First-principles data

Compound & Space group & Case & Functional & Remark & Result \\
\hline
interstitial nitrogen at the (111) twin boundary in NiSi (MnP structure type) & - & solute concentration at the boundary of 1 atom/1.14 nm² & DFT-r2SCAN & not checked against measurements & segregation energy at the most stable site, relative to an interstitial site in bulk NiSi (negative = favourable) -1.10 eV \\
clean W(110) & - & reaction Ru(EtCp)2 → C14H17Ru* + H* (by C-H scission; Ru(EtCp)2 = bis(ethylcyclopentadienyl)ruthenium) at a full inhibitor layer of butanal (bound by butanal → C4H7O* + ½ H2; 4.0 per nm²), less one molecule per cell,, cell footprint 1.48 nm², gas pressure set to 10 Pa & transition-state theory on optB88-vdW//r2SCAN+rVV10 & not checked against measurements; assumes that the H is carried off; with estimated vibrations & log10 of the net rate per site in s⁻¹ at 150 °C, ignoring competing reactions 3.7; log10 of the net rate per site in s⁻¹ at 250 °C, ignoring competing reactions 2.8; log10 of the net rate per site in s⁻¹ at 350 °C, ignoring competing reactions 2.1 \\
elementary step Al(CH$_{3}$)ClF* + * → AlClF* + CH$_{3}$* on Al-terminated RuAl(100) & - & - & RPBE//rev-vdW-DF2 & this method puts whole depositions too far uphill & reaction energy relative to isolated adsorbed species, without coadsorbate interactions 0.71 eV \\
amorphous InGaZnO_x (In/Ga/Zn molar ratio 1/4/1) & - & Zn atom (neighbours O at 2.00, 2.01, 2.05, 2.07 and 2.30 Å; H at 1.75 Å; nearest metal Ga at 2.99 Å; 1.75 Å from the defect) at interstitial H (charge 0; as H on metal; nearest metals Zn at 1.7 Å, Ga at 2.1 Å, Ga at 2.6 Å, Ga at 2.7 Å and Ga at 3.1 Å) & HSE06 on r2SCAN geometries & a learned potential made the glass; the isotropic part lacks core polarization; this form is never the stable one in HSE06 & zinc-67 isotropic hyperfine constant 0.4 MHz; ⁶⁷Zn hyperfine coupling A$_{xx}$ (smallest-magnitude principal value) -8.0 MHz; ⁶⁷Zn hyperfine principal value (intermediate in magnitude) -12.0 MHz; ⁶⁷Zn hyperfine tensor eigenvalue of greatest magnitude 21.2 MHz \\
gas-phase reaction Hf(MeCp)Et3 → Hf(MeCp)Et2 + Et & - & - & a collision-limit estimate on PBE0-D3(BJ) & not checked against measurements & maximum possible log10 k∞ at 200 °C, k∞ in s⁻¹ -12.4; maximum possible log10 k∞ at 300 °C, k∞ in s⁻¹ -6.7; maximum possible log10 k∞ at 400 °C, k∞ in s⁻¹ -2.8 \\
amorphous In-Zn-O with In:Zn = 1:5 & - & Zn atom (bonded to 4 O at 1.96 to 2.04 Å), defect-free, melt-quenched sample 1 & r2SCAN with semicore states & such values missed their lab check; a learned potential made the glass & ⁶⁷Zn quadrupole coupling C_Q (eQV_zz/h) 26.8 MHz \\
the transition state of the gas-phase reaction MoCl5 + cyclo[NHSiH2NHSiH2] → Mo(cyclo[NSiH2NHSiH2])Cl4 + HCl & - & doublet path; second reactant: a molecular model of a silazane ring of two Si; surface modeled: silicon nitride & ωB97X-D3(BJ) & - & distance between the H and Cl atoms of the bond being made 1.44 Å; H–Cl Mayer bond order (forming bond) 0.67 \\
hexagonal wurtzite AlN with a cation-site Ti fraction of 8.33% and an anion-site C fraction of 8.33% & - & no applied stress, one SQS realization with cell contents Al$_{44}$Ti$_{4}$C$_{4}$N$_{44}$ & DFT-HSE06 & - & longitudinal bulk acoustic wave velocity along the c axis, open circuit 10.41 km s⁻¹ \\
the gas-phase reaction SiF3(NMe2) → SiHF3 + MeN=CH2 & - & - & ωB97M(2)//PBE0-D3(BJ) & not checked against measurements & enthalpy of reaction at 298 K 167.7 kJ mol⁻¹ \\
polar orthorhombic Hf$_{0.75}$Zr$_{0.25}$O$_{2}$ (space group Pca2₁) & - & no applied stress, random alloy modelled by one Hf$_{24}$Zr$_{8}$O$_{64}$ SQS, single-domain, axis convention: 1 the longest axis, 3 parallel to P on the fluorite-referenced branch & DFT-PBEsol & not checked against measurements & second-order elastic constant C44 89 GPa; second-order elastic constant C55 91 GPa; second-order elastic constant C66 131 GPa \\
single Mo adatom on 3% biaxially tensile-strained Ir(111) & - & - & r2SCAN+rVV10 & - & distance to the closest Ir atom at the energetically most favorable site 2.35 Å; z$_{ad}$ − z$_{top}$(clean) at the lowest-energy site 1.54 Å; Bader charge at the most stable site 0.86 e; magnitude of the Hirshfeld atomic spin population N↑ − N↓ of the adatom at the minimum-energy site 0.00 μ_B \\
Mo(321) with adsorbed SiH$_{2}$Cl$_{2}$ & - & - & optB88-vdW//rev-vdW-DF2 & the same calculation in rev-vdW-DF2 missed its lab check on binding energies; some starts fell apart, so it may be short-lived & harmonic free energy of adsorption at 10 Pa and 200 °C 0.33 eV; harmonic free energy of adsorption at 10 Pa and 300 °C 0.56 eV; harmonic free energy of adsorption at 10 Pa and 400 °C 0.80 eV \\
low-density non-crystalline InGaZnO$_{4}$ (mass density 4.75 g/cm³) & - & Zn atom (bonded to 4 O; 3.79 Å from the defect) at interstitial H (charge -1; as a hydroxyl; nearest metals Zn at 2.5 Å, Zn at 2.5 Å, Zn at 3.2 Å, Ga at 3.6 Å and In at 3.6 Å) & HSE06 on r2SCAN geometries & such values missed their lab check; a learned potential made the glass; metals trap two of the electrons, and in HSE06 such forms are almost never as stable as charge +1 & ⁶⁷Zn quadrupole coupling C_Q (eQV_zz/h) -26.9 MHz \\
Al$_{3}$Ti & I4/mmm & vacancies created by randomly removing Ti atoms, DO22 structure, 3.1 defects/100 lattice sites = 12% of Ti positions & DFT-PBEsol & - & typical nearest-neighbour Ti–Ti separation 3.80 Å; typical separation of Ti from its nearest Al neighbour 2.70 Å; typical nearest-neighbour Al–Al separation 2.68 Å \\
amorphous In-Ga oxide (In:Ga = 1:1) & - & O atom (neighbours Ga at 1.89 Å (which has 5 O), In at 2.13 Å (5 O), In at 2.14 Å (6 O)), defect-free, quenched sample 4 & HSE06 ΔSCF on r2SCAN geometries & not checked against measurements; a learned potential made the glass & O 1s core-level binding energy shift relative to the O average in the defect-free film -0.86 eV \\
amorphous In-Ga-O with In:Ga = 3:1 & - & O atom (bonded to 1 In and 2 Ga; 2.64 Å from the defect) at interstitial H (charge +1; as a hydroxyl; nearest metals In at 2.4 Å, Ga at 2.6 Å, In at 2.7 Å, In at 2.9 Å and Ga at 3.2 Å) & DFT-r2SCAN & such values missed their lab check; a learned potential made the glass & electric quadrupole coupling constant C_Q of the O-17 nucleus 6.24 MHz; EFG asymmetry parameter η 0.38 \\
SiI4 adsorbed on Ni-terminated δ-Ni2Si(100) (axes b < a < c) & - & - & rev-vdW-DF2 & some starts fell apart, so it may be short-lived & ΔZPE of adsorption 0.01 eV; net Bader charge of the adsorbate 0.00 e; ΔΦ (after minus before adsorption) at one adsorbate per 1.05 nm² -0.42 eV; largest harmonic frequency of the adsorbed species 374 cm⁻¹ \\
non-crystalline RuO$_{2}$ skin on Ru(0001) carrying 3.8 OH groups per nm² (native oxide of ruthenium, modelled) & - & reaction O-H* + HfCl4 → O-HfCl3* + HCl at a full inhibitor layer of acetic acid (bound by AcOH + OH* → C2H3O2* + H2O; 3.8 per nm²), less one molecule per cell,, cell footprint 1.57 nm² & optB88-vdW//r2SCAN+rVV10 & not checked against measurements; its electronic state is in doubt; one patch of a glass that a learned potential made; other bonds change too; the reference layer relaxed to a lower form & ΔE$_{rxn}$ (separated reactants → separated products) -1.22 eV \\
amorphous Ga-Zn oxide (Ga:Zn = 1:5) & - & Zn atom (with a share of the trapped electrons; neighbours O at 1.96 and 2.07 Å; nearest metal Zn at 2.41 Å; 3.46 Å from the defect) at interstitial H (charge -1; as a hydroxyl; nearest metals Zn at 2.5 Å, Zn at 2.5 Å, Zn at 2.6 Å, Zn at 2.6 Å and Zn at 3.1 Å) & DFT-r2SCAN & a learned potential made the glass; metals trap two of the electrons, and in HSE06 such forms are almost never as stable as charge +1; includes a lasting rearrangement of the glass & excess s-electron population in the atomic sphere over that of the same atom in the absence of the defect 0.17 \\
amorphous InGaZnO_x (In/Ga/Zn molar ratio 5/1/3) & - & O atom (bonded to 1 Ga and 2 Zn; 2.59 Å from the defect) at interstitial H (charge -1; as H on metal; nearest metals Zn at 1.7 Å, In at 1.8 Å, Zn at 2.6 Å, Zn at 3.1 Å and Ga at 3.2 Å) & LAK on r2SCAN geometries & such values missed their lab check; a learned potential made the glass; usually not the lowest form at this charge & electric quadrupole coupling constant C_Q of the O-17 nucleus 3.50 MHz \\
diamond cubic Si & Fd-3m & Y substitutional, μ$_{tot}$(q = +1) = 0 μB, μ$_{tot}$(q = 0) = 1 μB & DFT-HSE06 & such values missed their lab check & emission linewidth at 0 K for electron capture by the +1 charge state 0.03 eV \\
the gas-phase dissociation SnH2(NMe2) → SnH2 + NMe2 & - & - & ωB97M-V//ωB97X-D3(BJ) & not checked against measurements & BDE(0 K) 1.55 eV \\
(Be, Sn)-codoped w-GaN with Be on 4.17% and Sn on 4.17% of cation sites & - & no applied stress, one SQS realization with cell contents Ga$_{44}$Be$_{2}$Sn$_{2}$N$_{48}$ & DFT-PBEsol & not checked against measurements & thickness-extensional coupling factor squared, k_t² 1.5 % \\
perovskite BaTiO$_{3}$ with 2 substitutional La_Ba and 1 V_Ba in 8 formula units & - & lowest-energy configuration found, zero stress, space group Cm, pseudocubic axes with a ≤ b ≤ c & r2SCAN+rVV10 & this method missed its lab check; functionals disagree on how polar it is; the cell is polar, so this may be a frozen ferroelectric's response & soft TO mode frequency for E ∥ a 75 cm⁻¹; b-axis soft-mode frequency 126 cm⁻¹; c-axis soft-mode frequency 126 cm⁻¹; ratio of the soft-mode dielectric strength to the ionic permittivity along a 0.32; Δε$_{soft}$/ε$_{ion}$ along b 0.12; soft-mode fraction of the ionic dielectric constant along c 0.12 \\